DFT results

We ran PBEsol on a sheet of Nb2TaMoS4Se4 and found that its workfunction is 5.77 eV.

We ran PBE on a Zr-on-Ti substitution in Ti2CN (space group R-3m) (25% Zr doping) and found that its length of lattice vector a is 3.105 Å, its c-axis lattice parameter is 15.20 Å, its mean dopant-site bond length (CN = 6) is 2.270 Å and its relative change in mean atomic volume is 7.099 %.

We ran r2SCAN on Nb4N5 (space group I4/m) and found that its calculated E_g is 0.00 eV.

When the (110) facet of MnZn (space group Pm-3m) (4.2 Å slab) is calculated with PBE, the workfunction is 4.40 eV.

When NbNiAl2 (space group I-4m2) is calculated with PBEsol, the near-Fermi-level density of states (DOS, window half-width ≈ 0.2 eV) is 0.850 states/eV per atom, the mean carrier speed at the Fermi energy is 2.885 10⁵ m/s, the modulus of rigidity (Hill average) is 48.79 GPa, the E_VRH is 132.2 GPa, the second-order elastic constant C11 is 192.1 GPa and the second-order elastic constant C12 is 160.8 GPa.

We ran PET-OMAD-S (machine-learned potential) on the (010) facet of PtPdTe4 (space group P2_1/c) (9.9 Å slab) and found that its specific surface energy is 0.34 J/m².

When NbWS4 (space group P-3m1) is calculated with LDA (remark: doubtful), the near-Fermi-level density of states (DOS, window half-width ≈ 0.4 eV) is 0.353 states/eV per atom.

We ran GFN1-xTB (tight binding) on a Ge-on-B substitution (next to 4 N) in B4N3As (space group Pmm2) (25% Ge doping) and found that its near-Fermi-level density of states (DOS, window half-width ≈ 0.4 eV) is 0.139 states/eV per atom.

We ran LDA on an atomically thin sheet of GaNbS2Se2 (space group Pm) (layer number N = 1) and found that its workfunction is 5.77 eV.

We ran PBE on a neutral Zn vacancy in BaZnAsF (space group P4/nmm) (32-atom cell) (remark: doubtful: the moment doesn't fit the electron count, so bands are partly filled on this k-mesh) and found that its net spin magnetization integrated over the cell is 0.667 Bohr magnetons and its largest local magnetic moment (spin contribution) is 0.132 Bohr magnetons.

We ran PET-MAD-S 1.6 (machine-learned potential) on ordered Si0.5Sn0.5 (space group Cm) and found that its cell volume per atom is 26.9 Å³/atom.

When the (010) facet of monoclinic KO3Cl (space group P2_1/m) (11.2 Å slab) is calculated with PBEsol, the E_vac − E_VBM is 6.73 eV.